deprotonation of [Pb(C6H5N3)(H2O)4]²⁺ in water to give [Pb(C6H4N3)(H2O)4]⁺ and H⁺, ligand, in any protonation state: benzotriazole; ωB97M-V/SMD//B3LYP-D4 with 12 explicit outer waters (remark: this method missed its lab check; the method's mean absolute error on like measurements is 1.6 log units; a structure keeps a stray imaginary mode); pKa at 25 °C: 6.2; standard Gibbs energy of reaction at 25 °C: 35.1 kJ/mol
4H-CSi, substitutional chlorine impurity at the carbon site next to a substitutional gallium impurity at the silicon site, 4H polytype, charge -1, spin 1/2, on the hexagonal site of C and the hexagonal site of Si, about C1 symmetry, nucleus: Si with 3 C at 1.83 to 1.84 Å, 1 Cl at 2.45 Å and 3 Si at 2.63 to 2.64 Å, with the most spin; r²SCAN on HSE06 geometries (remark: the isotropic part lacks core polarization); isotropic ²⁹Si hyperfine coupling a: -121 MHz; axial ²⁹Si hyperfine coupling b (A∥ = a + 2b): -41.7 MHz
baddeleyite (O2Zr), substitutional hafnium impurity at the zirconium site next to a substitutional lanthanum impurity at the zirconium site, charge -1; r2SCAN meta-GGA (remark: such values missed their lab check); initial-state O 1s binding-energy shift from the perfect crystal (one atom 3.1 Å from the defect's centre): -0.39 eV; initial-state O 1s binding-energy shift from the perfect crystal (one atom 3.5 Å from the defect's centre): -0.51 eV; initial-state O 1s binding-energy shift from the perfect crystal (one atom 3.9 Å from the defect's centre): -0.18 eV; initial-state O 1s binding-energy shift from the perfect crystal (one atom 4.0 Å from the defect's centre): -0.13 eV; initial-state O 1s binding-energy shift from the perfect crystal (mean over 2 atoms 4.1 Å from the defect's centre): -0.41 eV; initial-state O 1s binding-energy shift from the perfect crystal (one atom 4.8 Å from the defect's centre): -0.38 eV
HfCp(NMe2)3 adsorbed on bare Ta(110), coverage 0.81 per nm², intact; rev-vdW-DF2 (remark: the same calculation in r2SCAN+rVV10 missed its lab check; partly dissociated, with a bond stretched by over 18%); adsorption energy (negative if bound): -3.29 eV
m-HfO2, substitutional scandium impurity at the hafnium site next to a vacant oxygen site, on the O site with 3 Hf neighbours at a mean 2.08 Å, net spin 0 μB at charge +1 and 1 μB at charge 0, in a metastable form at charge 0; r2SCAN meta-GGA; mass-weighted displacement ΔQ between the charge states (+1/0): 3.24 amu^½ Å; largest displacement of an atom between the charge states (+1/0): 0.24 Å
bare TiSi2 (001) substrate (C54 phase), surface Ti atom (bonded to 8 Si, and to N of the adsorbate; 0.1 Å below the adsorbate-free surface's top heavy atom) beside intact adsorbed NH, coverage 0.64 per nm²; r²SCAN ΔSCF on r²SCAN+rVV10 geometries (remark: its lab check passed, but had no case like this; the thin slab distorts; the surface is metastable, as it has a lower form); core-level Ti 2p3/2 binding-energy shift (relative to the substrate's own line): 0.45 eV; initial-state part of the Ti 2p3/2 shift (relative to the substrate's own line): 0.84 eV; final-state (screening) part of the Ti 2p3/2 shift (relative to the substrate's own line): -0.39 eV
aqueous-phase hydrolysis of the Ge-Si linkage by water in the Ge(SiH3)(OH)2-SiH3 cluster representing SiGe, 1 further explicit water, in pure water, direct path with no adduct; DLPNO-CCSD(T)/CBS//B3LYP-D4 plus ωB97M-V/SMD solvation (remark: this method missed its lab check; ωB97M-V's barriers for Ge and SiGe are far above those from measured etch rates); Gibbs energy barrier at 25 °C (largest rise from the reactants or any minimum reached first): 181.6 kJ/mol; log10 of the Eyring rate per bond in s⁻¹ (25 °C, in pure water): -19.0
the reaction SiH3CH3* → CH3* + SiH3* on Co/Si-terminated CoSi(100) precovered with 8.5 Cl per nm², 1.17 nm² cell; rev-vdW-DF2 (remark: not checked against measurements; the surface itself rearranges); reaction energy (each species adsorbed separately): 1.28 eV
hydroxylated w-ZnO(0001) with a bridging OH coverage of 5.6 nm⁻², surface Zn atom (bonded to 4 O; 1.3 Å below the adsorbate-free surface's top heavy atom; one of 4 alike) beside intact adsorbed C2H4, coverage 0.92 per nm²; PBEsol ΔSCF on r²SCAN+rVV10 geometries (remark: the slab has an unscreened polarization field; the slab's own field lowers the top's lines by roughly 0.2 eV against the substrate's; a bond of the surface opens); core-level Zn 2p3/2 binding-energy shift (relative to the substrate's own line): 0.38 eV
a shorted capacitor of polar (Pca21) Hf0.5Zr0.5O2 (001) between Ag(111) electrodes, 8 cation planes thick, ordered alloy, fcc Ag strained to fit the film, abrupt single-domain model, polarization counted from cubic fluorite; TASK on r²SCAN+rVV10 geometries (remark: not checked against measurements); out-of-plane electric field in the film (negative if it opposes the polarization): 3.6 MV/cm
(111) face of bare gold, ordered monolayer of the alcohol C4H10O (R-OH → RO* + ½ H2, R = butyl), 5.49 molecules per nm², 2 per cell; optB88-vdW on rev-vdW-DF2 geometries (remark: this kind of calculation missed its lab check; such changes were mostly too negative; noisy by about 0.05 eV; without the herringbone reconstruction); change in work function on coating: -0.67 eV
the reaction HCOOH* → HCOO* + H* on Pt(111); rev-vdW-DF2 (remark: not checked against measurements); reaction energy (each species adsorbed separately): -0.11 eV
GaN, substitutional aluminum impurity at the gallium site next to a substitutional silicon impurity at the gallium site, charge +1, atom: Si with 4 N at 1.78 to 1.79 Å, part of the defect; HSE06 ΔSCF on r²SCAN geometries (remark: such values missed their lab check; the frozen core may make Si's shifts 10 to 20% too large); core-level Si 2p binding-energy shift (relative to Si on Ga's site at charge +1): 0.02 eV
chlorinated α-Al2O3(0001), with 5.1 terminal Cl and 5.1 bridging OH per nm², reaction O-H* + SiH(NMe2)3 → O-SiH(NMe2)2* + HNMe2 (first ligand exchange), 1.37 nm² cell; HSE06-D3(BJ)//r²SCAN+rVV10 (remark: r2SCAN+rVV10 missed its lab check on barriers); activation barrier (from an intermediate): 2.88 eV; transition-state energy (relative to the separated reactants): 0.84 eV; reverse barrier (from an intermediate): 2.34 eV
amorphous Ga-Zn oxide (Ga:Zn = 5:1), O atom (bonded to 3 Ga; 2.61 Å from the defect) at an O vacancy with two H 2.7 and 4.2 Å away (charge +2; as one H on metal and a hydroxyl; the missing O was bonded to 3 Ga; the metals nearest to the vacant site are Ga at 2.0 Å, Ga at 2.1 Å, Ga at 2.4 Å, Ga at 2.8 Å and Ga at 3.4 Å); HSE06 on r²SCAN geometries (remark: such values missed their lab check; a learned potential made the glass); quadrupole coupling C_Q of ¹⁷O: 4.77 MHz
post-reactive complex for WOF4 + AlI3 → WOF3I + AlFI2 (ligand exchange, gas phase), singlet; ωB97M-V//ωB97X-D3(BJ) (ωB97X-V for some structures) (remark: not checked against measurements); enthalpy at 298 K relative to the separated reactants: -116.2 kJ/mol
the reactant complex of the gas-phase protolysis Nb(OH)2F3 + H2O → Nb(OH)3F2 + HF, singlet; PW6B95-D3(BJ)//ωB97X-D3(BJ) (remark: not checked against measurements); enthalpy at 298 K relative to the separated reactants: -62.2 kJ/mol
amorphous SiO2 containing one OH for every six silicon atoms (simulated as Si36O75H6), reaction Si-OH + CH3OH → Si-OCH3 + H2O of one molecule with one Si-OH bond, at one 1.61 Å bond picked for a low transition state, with the attacked Si bonded to 4 O, and the leaving O to 1 H and 1 Si at an angle of 120° to the bond; r²SCAN on r²SCAN+rVV10 geometries (remark: the same calculation in r2SCAN+rVV10 missed its lab check on reaction energies; the glass is a bond-switching model); reaction energy (from the free gas and the empty glass, with the by-product removed to the gas, negative if favourable): 0.11 eV
surface reaction SiH3Cl* → SiH3* + Cl* on CsCl-type RuSi (110), Ru/Si-terminated, carrying 13.4 O per nm² beforehand, 0.97 nm² cell; harmonic transition-state theory on RPBE//rev-vdW-DF2 (remark: the layer has a lower arrangement that the search missed; the barrier may be too high, as the path starts above the reactants' lowest state; the surface itself rearranges; counts from the reactant's rearranged layer; the top may be too high, as its layer is in a higher form than the reactant's; may include a further rebuilding of the surface); log10 of the reaction probability per collision from the gas (300 °C, if the layer doesn't block it): -32.6
α-cristobalite SiO2(101) with 4.9 single silanols per nm², band of the Si-O stretch of OH bonded to Si (the higher in wavenumber of 2 such; one mode per cell) at the reacting site after the step O-SiMe3* + SiH2(NEt2)2 → O-SiH2(NEt2)* + SiMe3(NEt2) (earlier: SiMe3(NMe2) binds at O-H and loses NMe2 as HNMe2), 1.6 nm² cell; DFT (PBEsol) (remark: not checked against measurements; the product may have lower forms; rough, from few k-points); infrared intensity (per cell, summed over both in-plane directions): 61 km/mol
diamond (C), nitrogen at a substitutional site next to sulfur at a substitutional site, charge +2, spin 1/2, about C3v symmetry; PBEsol on HSE06 geometries; net spin on all the C atoms: 0.26 electrons; net spin on all the N atoms: 0.41 electrons; net spin on all the S atoms: 0.34 electrons
zircon-type HfO4Si, substitutional lanthanum impurity at the hafnium site next to a substitutional titanium impurity at the hafnium site, charge +1, spin 1, about C1 symmetry, nucleus: O with 1 Si at 1.65 Å and 1 Hf at 2.08 Å, 7.05 Å from the atom with the most spin; HSE06 hybrid DFT; net p spin on the atom (in its PAW sphere): 0.464 electrons
additional C atom in a-Ir45Ta55, in one cell, at the most stable site, with nearby atoms Ta 2.16, Ta 2.17, Ta 2.17, Ta 2.18, Ta 2.21, Ta 2.22 Å away, without zero-point energy; RPBE on rescaled r²SCAN geometries (remark: not checked against measurements; a learned potential made the glass); solution energy at the most stable site (per atom, from diamond): -1.69 eV
amorphous InGaZnO4 with a surface OH density of 6.9 nm⁻², band of the bend of OH bonded to Al and In (the higher in wavenumber of 2 such; one mode per cell) at the reacting site before the step O-H* + O-AlCl2* → (O)2AlCl* + HCl (earlier: AlCl3 monomer binds at O-H and loses Cl as HCl), 1.2 nm² cell; r²SCAN+rVV10 (remark: not checked against measurements; one small patch, and a learned potential made the glass; other bonds also changed, which the equation doesn't show); infrared intensity (per cell, field normal to the surface): 6.7 km/mol